crystal, system, functional, remark, result
"thermal ALD of Rh on Rh(111) from [RhCl(CO)2]2, then H2O2", "doses: 10 Pa for 2 s then 100 Pa for 10 s, with 5 s purges", a mean-field microkinetic model on optB88-vdW//rev-vdW-DF2 (worse than guessing on published processes), "this model missed its lab check; the model has no sink for the precursor's carbon, so any that stays limits growth; unlimited, CVD-like growth from an endless supply of gas", net number of Rh atoms deposited per unit area per cycle at 400 °C 170 atoms/nm²
"thermal ALD of RhSi on Si-terminated MnP-type RhSi(011) (axes b < a < c) from Rh(acac)3, then SiH3Cl", "doses: 10 Pa for 2 s then 100 Pa for 10 s, with 5 s purges, acac: acetylacetonate", a mean-field microkinetic model on optB88-vdW//rev-vdW-DF2 (worse than guessing on published processes), "this model missed its lab check; growth from the precursor alone may be false; the model has no sink for the precursor's carbon, so any that stays limits growth; some by-products' volatility is assumed; no growth of RhSi, with solid SiC favoured; that may be false, as this functional puts deposition too far uphill", net number of Rh atoms deposited per unit area per cycle at 100 °C 0.00 atoms/nm²; net number of Si atoms deposited per unit area per cycle at 100 °C 0.00 atoms/nm²